{"compound": "beta-Si3N4", "space_group": "P63/m", "system": "As on N's site, 6h N site, neutral, As relaxed off the site, averaged over directions", "method": "HSE06 (partly with r2SCAN force constants) + T-matrix and Boltzmann transport", "remark": "the same calculation in r2SCAN missed its lab check; may not be converged in the phonon mesh; this method makes the pure crystal's conductivity far too high", "lattice thermal conductivity at 300 K (1e17 defects/cm³) [W/(m K)]": 203, "lattice thermal conductivity at 300 K (1e18 defects/cm³) [W/(m K)]": 196, "lattice thermal conductivity at 300 K (1e19 defects/cm³) [W/(m K)]": 155, "lattice thermal conductivity at 300 K (1e20 defects/cm³) [W/(m K)]": 73.2}
{"compound": "amorphous In-Zn-O with In:Zn = 1:2", "system": "O atom (neighbours Zn at 1.92 Å (which has 4 O), Zn at 1.99 Å (4 O), Zn at 2.11 Å (4 O), In at 2.12 Å (4 O); 2.94 Å from the defect) at an O vacancy (charge +1; the missing O was bonded to 1 In and 3 Zn; nearest metals In at 2.2 Å, Zn at 2.4 Å, Zn at 2.5 Å, Zn at 2.6 Å and Zn at 3.3 Å)", "method": "r2SCAN meta-GGA", "remark": "not checked against measurements; a learned potential made the glass; the structure isn't a minimum in HSE06; it may ionize in a larger cell; this form is never the stable one in HSE06", "isotropic ¹⁷O hyperfine coupling [MHz]": -60.2, "principal ¹⁷O hyperfine value (smallest in size) [MHz]": -45.7, "principal ¹⁷O hyperfine value (middle in size) [MHz]": -46.0, "principal ¹⁷O hyperfine value (largest in size) [MHz]": -89.0}
{"compound": "the reaction CH3CCH* → CH2CCH* + H* on Al-terminated θ-CuAl2(001)", "method": "harmonic transition-state theory on rev-vdW-DF2", "remark": "this method missed its lab check on barriers", "log10 of the forward rate constant in s⁻¹ (200 °C)": 1.8, "log10 of the forward rate constant in s⁻¹ (300 °C)": 3.6, "log10 of the forward rate constant in s⁻¹ (400 °C)": 4.9, "log10 of the backward rate constant in s⁻¹ (300 °C, per site at unit coverages)": 5.1, "log10 of the reaction probability per collision from the gas (300 °C)": 0.0}
{"compound": "(benzene)(1,3-cyclohexadiene)ruthenium adsorbed on bare RuO2(110)", "system": "not dissociated, surface concentration 0.85E14 cm-2", "method": "rev-vdW-DF2", "remark": "the same calculation in r2SCAN+rVV10 missed its lab check; partly dissociated, with a bond stretched by over 18%; at best metastable, as a reacted form is lower in r2SCAN+rVV10", "adsorption energy (negative if bound) [eV]": -1.62}
{"compound": "amorphous SiO2 with an OH coverage of 4.1 nm⁻²", "system": "etch step (*O)2SiF(OH) + HCl(g) → (*O)SiClF(OH) + *OH (HCl breaking the Si-O back bond), bonded neighbors of one Si in the initial state: F (1.59 Å), O (1.59 Å), O (1.61 Å), O (1.63 Å), lateral cell area 1.45 nm²", "method": "HSE06-D3(BJ)//r2SCAN+rVV10", "remark": "not checked against measurements; one patch of a glass that a learned potential made; one site of one small amorphous model; the reference surface relaxed to a lower form; the surface is metastable, as it has a lower form", "adsorption energy before reaction (negative if bound) [eV]": -0.49, "reaction energy (from the separated reactants to the product) [eV]": 0.35, "reaction energy (from the separated reactants to the product, at the best site found) [eV]": -0.13}
{"compound": "Rh_i in amorphous Si3N4", "system": "lowest-energy site per supercell, averaged over supercells", "method": "r2SCAN meta-GGA", "remark": "not checked against measurements; a learned potential made the glass; the guest binds to a flaw of the glass in some cells; charge or spin leaves the guest in some cells; inside a band", "transition level above valence band (+3/+2) [eV]": -0.23}
{"compound": "melt-quenched amorphous InGaZnO4 (quench rate 270 K/ps)", "system": "O atom (bonded to 1 In and 2 Ga; 3.84 Å from the defect) at an O vacancy holding one H (charge +1; as H on metal; the missing O was bonded to 1 In and 3 Zn; nearest metals Zn at 1.9 Å, Zn at 1.9 Å, Zn at 2.3 Å, In at 2.4 Å and Ga at 3.6 Å)", "method": "HSE06 on r2SCAN geometries", "remark": "such values missed their lab check; a learned potential made the glass", "quadrupole coupling C_Q of ¹⁷O [MHz]": 5.45}
{"compound": "diamond cubic Si", "space_group": "Fd-3m", "system": "interstitial C next to interstitial C, charge -1, spin 1/2, about Cs symmetry, nucleus: Si with 1 C at 1.79 Å and 3 Si at 2.33 to 2.38 Å, 1.79 Å from the atom with the most spin", "method": "HSE06 hybrid DFT", "remark": "the isotropic part lacks core polarization", "principal ²⁹Si hyperfine value (smallest in size) [MHz]": 31.4, "principal ²⁹Si hyperfine value (middle in size) [MHz]": 31.9, "principal ²⁹Si hyperfine value (largest in size) [MHz]": 33.9}